Simulation summary

Compound & Space group & Case & Method & Remark & Result \\
\hline
low quartz (SiO₂) & - & (C_O–N_O) defect complex & hybrid DFT (HSE06) & C_O–N_O(-3) may not be converged & binding energy (positive if they attract) (Fermi level at the conduction band's bottom) -1.28 eV \\
Cu2O & Pn-3m & Cl on O's site next to a vacancy of O & hybrid DFT (HSE06) & - & binding energy (positive if they attract) (Fermi level at the valence band's top) 0.48 eV; binding energy (positive if they attract) (Fermi level at mid-gap) 0.48 eV; binding energy (positive if they attract) (between neutral defects) 0.56 eV \\
β-Ga₂O₃ & - & (C_O–Fe_Ga) defect complex & DFT (r2SCAN) & - & binding energy (positive if they attract) (C_O(+3) + Fe_Ga(0) → C_O–Fe_Ga(+3)) 0.42 eV; binding energy (positive if they attract) (C_O(+1) + Fe_Ga(0) → C_O–Fe_Ga(+1)) 0.87 eV; binding energy (positive if they attract) (C_O(0) + Fe_Ga(0) → C_O–Fe_Ga(0)) 0.43 eV; binding energy (positive if they attract) (C_O(-1) + Fe_Ga(0) → C_O–Fe_Ga(-1)) 0.32 eV; binding energy (positive if they attract) (C_O(-1) + Fe_Ga(-1) → C_O–Fe_Ga(-2)) 0.04 eV \\
monoclinic HfO₂ & P2₁/c, no. 14 & (C_O–Si_Hf) defect complex & hybrid DFT (HSE06) & C_O–Si_Hf(+6) has rearranged away from the named sites; C_O–Si_Hf(+6) may not be converged; the host may rearrange around C_O(+6); C_O(+6) may not be converged & binding energy (positive if they attract) (C_O(+6) + Si_Hf(0) → C_O–Si_Hf(+6)) 2.62 eV \\
monoclinic ordered Hf₀.₅Zr₀.₅O₂ & Pc, no. 7 & (La_Zr–W_Hf) defect complex, ordered arrangement of the alloy atoms & hybrid DFT (HSE06) & - & binding energy (positive if they attract) (La_Zr(0) + W_Hf(+2) → La_Zr–W_Hf(+2)) 0.30 eV; binding energy (positive if they attract) (La_Zr(-1) + W_Hf(+2) → La_Zr–W_Hf(+1)) 0.62 eV; binding energy (positive if they attract) (La_Zr(-1) + W_Hf(+1) → La_Zr–W_Hf(0)) 0.49 eV; binding energy (positive if they attract) (La_Zr(-1) + W_Hf(0) → La_Zr–W_Hf(-1)) 0.18 eV; binding energy (positive if they attract) (La_Zr(-1) + W_Hf(-1) → La_Zr–W_Hf(-2)) 0.02 eV; binding energy (positive if they attract) (La_Zr(-1) + W_Hf(-2) → La_Zr–W_Hf(-3)) 0.11 eV \\
gallium nitride GaN & - & (Li_Ga–Beᵢ) defect complex & hybrid DFT (HSE06) & Li_Ga–Be_i can rearrange into a lower defect & binding energy (positive if they attract) (Fermi level at the valence band's top) 2.37 eV \\
HfSiO4 & I41/amd & La on Hf's site next to interstitial H & DFT (r2SCAN) & - & binding energy (positive if they attract) (La_Hf(-1) + H_i(+1) → La_Hf–H_i(0)) 0.50 eV; binding energy (positive if they attract) (La_Hf(-1) + H_i(-1) → La_Hf–H_i(-2)) -0.04 eV \\
zinc oxide ZnO & - & (S_O–S_O) defect complex & hybrid DFT (HSE06) & the host may rearrange around S_O(+2) & binding energy (positive if they attract) (Fermi level at the valence band's top) 0.74 eV \\
diamond-cubic Ge & Fd-3m & B on Ge's site next to Si on Ge's site & hybrid DFT (HSE06) & - & binding energy (positive if they attract) (B_Ge(-1) + Si_Ge(0) → B_Ge–Si_Ge(-1)) 0.02 eV \\
CuAu-I ordered In₀.₅Ga₀.₅As & - & (Te_As–Hᵢ) defect complex, ordered arrangement of the alloy atoms & hybrid DFT (HSE06) & - & binding energy (positive if they attract) (Te_As(+1) + H_i(+1) → Te_As–H_i(+2)) -0.38 eV \\
monoclinic ZrO2 & P21/c & Hf on Zr's site next to La on Zr's site & hybrid DFT (HSE06) & - & binding energy (positive if they attract) (Hf_Zr(0) + La_Zr(0) → Hf_Zr–La_Zr(0)) 0.04 eV; binding energy (positive if they attract) (Hf_Zr(0) + La_Zr(-1) → Hf_Zr–La_Zr(-1)) 0.01 eV \\
zircon (ZrSiO₄) & - & (Al_Si–Al_Si) defect complex & PBE0 & Al_Si–Al_Si(+2) can rearrange into a lower defect; the host may rearrange around Al_Si–Al_Si(+2) & binding energy (positive if they attract) (Al_Si(+1) + Al_Si(+1) → Al_Si–Al_Si(+2)) 0.92 eV \\